DFT results

Q: What does PBEsol on HSE06 geometries give for a nearest-neighbor Pt_Si–C_Si pair in Si (charge -1, spin 1/2, about Cs symmetry, nucleus: Si with 4 Si at 2.35 to 2.37 Å, 6.02 Å from the atom with the most spin, mean of 2 alike)?
A: The net spin on the atom (in its Voronoi cell) is 0.023 electrons.

Q: What does r2SCAN meta-GGA give for rock-salt AlN co-doped with 25 at.% Zn and 12.5 at.% V (cation basis) (zero pressure, one Al30Zn12V6N48 SQS) (remark: not checked against measurements)?
A: The lattice constant a is 4.135 Å.

Q: What does HSE06 hybrid DFT give for Cu_Si in low quartz (SiO2) (charge 0, spin 3/2, about C2 symmetry, nucleus: O with 1 Si at 1.63 Å and 1 Cu at 1.79 Å, 1.79 Å from the atom with the most spin, mean of 2 alike)?
A: The net p spin on the atom (in its PAW sphere) is 0.362 electrons.

Task: estimate the ωB97M-V/SMD//B3LYP-D4 with no outer waters result for [AuCl(OH)]⁻(aq) (singlet with a linear ligand arrangement).
Answer: HOMO energy -8.928 eV, LUMO energy (may be a diffuse state) 1.051 eV, continuum solvation energy -236.7 kJ/mol and dipole moment (about the center of mass) 1.91 D

Q: What does rev-vdW-DF2 give for the surface reaction Zn(C2H5)_ad → Zn_ad + C2H5_ad on Co(0001)?
A: The Zn-C distance in the transition state (breaking bond) is 2.17 Å, the magnitude of the transition state's imaginary frequency (rigid slab) is 131 cm-1, the net Bader charge on the adsorbate in the transition state is 0.03 e and the zero-point correction to the forward barrier is -0.06 eV.

Q: What does transition-state theory on r²SCAN+rVV10 give for the reaction [C2H3O2]* + HfCl4 → Cl* + [C2H3O2]HfCl3* at a full inhibitor layer of acetic acid (bound by AcOH + OH* → C2H3O2* + H2O; 4.1 per nm²) on amorphous MoO3 with 4.1 OH per nm² (a model of molybdenum's native oxide) (1.46 nm² cell, gas at 10 Pa) (remark: not checked against measurements; a lower path may exist; a structure isn't fully relaxed; a surface atom is drawn up, over an unknown barrier; from a constrained structure, not a true saddle; in the adsorbed product the ligand only bridges to the surface; one patch of a glass that a learned potential made; other bonds change too; the product can fall back, so it assumes a further step that takes 1 s; the reference layer relaxed to a lower form; with estimated vibrations)?
A: The log10 of the net rate per site in s⁻¹, ignoring competing reactions (150 °C) is -1.8, the log10 of the net rate per site in s⁻¹, ignoring competing reactions (250 °C) is -1.8 and the log10 of the net rate per site in s⁻¹, ignoring competing reactions (350 °C) is -3.6.

Task: estimate the r²SCAN+rVV10//rev-vdW-DF2 result for Al(CH3CH(CH2)CH3)3 adsorbed on Al/Ni-terminated NiAl(110) precovered with 7.3 CO per nm² (surface cell area 1.64 nm²) (remark: the same calculation in rev-vdW-DF2 missed its lab check on clean surfaces; it may split as it lands).
Answer: adsorption energy (negative if bound) -0.80 eV

Q: What does transition-state theory on r²SCAN+rVV10 give for tetrakis(dimethylamido)hafnium adsorbed on a full inhibitor layer of (dimethylamino)trimethylsilane (bound by SiMe3(NMe2) + H* → SiC3H9* + C2H7N; 2.7 per nm²) on W native oxide, modeled as a-WO3 with 4.1 OH/nm² (1.46 nm² slab cell, gas phase at 10 Pa) (remark: not checked against measurements; one patch of a glass that a learned potential made; with estimated vibrations)?
A: The log10 of the equilibrium fractional coverage by the intact molecule, ignoring reactions (250 °C) is -9.6.